Computed values

[r²SCAN] NiAs-type CuSn (P63/mmc, hexagonal), substitutional Pd impurity at the Sn site (Pd_{Sn}), 12.5% Pd: DOS near E_F (about ±0.4 eV) = 0.349 states/eV per atom
[vdW-DF2] BaFeSi3 (I4mm, tetragonal), neutral missing Si atom (v_{Si}) (5-fold site), 25-atom cell: DOS near E_F (about ±0.4 eV) = 0.745 states/eV per atom, spin polarization near the Fermi level = -37.03 %, net magnetic moment of the simulation cell (spin only) = 5.931 μ_B, highest spin moment of any atom = 2.020 μ_B
[HISS] C2Mo3N2Nb (P-6m2, hexagonal): DOS near E_F (about ±0.4 eV) = 0.185 states/eV per atom
[r²SCAN] Ba4Ag2Ga (R-3m): DOS near E_F (about ±0.4 eV) = 0.745 states/eV per atom
[optB88-vdW] Ca2CuIrN (P4/mmm, tetragonal), substitutional Ru impurity at the Ir site (Ru_{Ir}), 1 in 6: DOS near E_F (about ±0.4 eV) = 0.379 states/eV per atom
[optPBE-vdW] Al4CuMo10Rh (I-42m, tetragonal): DOS near E_F (about ±0.4 eV) = 0.632 states/eV per atom
[r²SCAN+SOC] palladium (Pd), Nb at a substitutional site (Nb_{Pd}), 1 in 27: DOS near E_F (about ±0.4 eV) = 1.364 states/eV per atom
[DFT-LDA] HfWN2 (P-6): DOS near E_F (about ±0.4 eV) = 0.171 states/eV per atom